Compound, Symmetry, System, Method, E_vac − E_CBM [eV]
strontium magnesium antimonide SrMg₂Sb₂, P3̄m1, "(101̄1) facet, Mg termination above Sb, from the bulk band edges", r2SCAN+rVV10, 2.62
barium strontium calcium telluride BaSrCa₂Te₄, P2/m, "(101̄) facet, Te termination above SrCa, from the bulk band edges", r2SCAN+rVV10, 2.93